At the DFT (r2SCAN) level, tetragonal Mg2TaPd9 (P4/mmm, no. 123) shows a density of electronic states g(E) within roughly 0.4 eV on either side of the Fermi level of 0.659 states/eV per atom.
At the DFT-PBEsol level, Fe substituting for Mn in quadruple perovskite CaCu3Mn4O12 (Im-3) (12.5% Fe) (remark: doubtful: the cell isn't fully relaxed) shows a density of electronic states g(E) within roughly 0.4 eV on either side of the Fermi level of 0.273 states/eV per atom, a spin polarisation in the vicinity of the Fermi level of -14.80 %, a net spin magnetic moment per cell of 17.22 Bohr magnetons and a largest local spin magnetic moment μ_spin of 2.271 Bohr magnetons.
At the GAM level, a nickel atom occupying a tin lattice site in A15 Ta3Sn (1/8 substitution) shows a density of electronic states g(E) within roughly 0.4 eV on either side of the Fermi level of 1.035 states/eV per atom.
At the MVS level, tetragonal ScRu4Sn3 (I4/mmm, no. 139) (remark: doubtful) shows a density of electronic states g(E) within roughly 0.4 eV on either side of the Fermi level of 0.277 states/eV per atom.
At the DFT-PBEsol level, an oxygen atom occupying a nitrogen lattice site in trigonal ZrNbCN (P3m1, no. 156) (11.1% O-doped) shows a density of electronic states g(E) within roughly 0.4 eV on either side of the Fermi level of 0.258 states/eV per atom.
At the DFT (r2SCAN) level, a neutral Hf vacancy in Mg3HfPd4 (P4/mmm) (32-atom cell) shows a density of electronic states g(E) within roughly 0.4 eV on either side of the Fermi level of 0.426 states/eV per atom.
According to DFT (LDA), cubic TiCu2Al (Fm-3m, no. 225) has a density of electronic states g(E) within roughly 0.4 eV on either side of the Fermi level of 0.470 states/eV per atom.
At the v2-sregTM level, orthorhombic La2Pd3InGa4 (C222, no. 21) shows a density of electronic states g(E) within roughly 0.4 eV on either side of the Fermi level of 0.578 states/eV per atom.
At the DFT (r2SCAN) level, rhombohedral Co2NiAl (R3m, no. 160) shows a density of electronic states g(E) within roughly 0.4 eV on either side of the Fermi level of 0.759 states/eV per atom, a spin polarisation in the vicinity of the Fermi level of -52.02 % and a largest local spin magnetic moment μ_spin of 1.976 Bohr magnetons.
At the r²SCAN+rVV10 level, NiAgCu2Al6 (Cm) shows a density of electronic states g(E) within roughly 0.4 eV on either side of the Fermi level of 0.229 states/eV per atom.
At the hybrid DFT (HSE06) level, a tellurium atom occupying a selenium lattice site in tetragonal Rh2AgSe4 (I41/amd, no. 141) (1/16 substitution) shows a density of electronic states g(E) within roughly 0.4 eV on either side of the Fermi level of 0.382 states/eV per atom.
According to DFT (r2SCAN), rhombohedral Ti2CuAl3 (R-3m, no. 166) has a density of electronic states g(E) within roughly 0.4 eV on either side of the Fermi level of 0.801 states/eV per atom.